Calculated properties

Cd3Ir2Sr2Zn (Pm, no. 6); HSE06; E_form: -0.2 eV/atom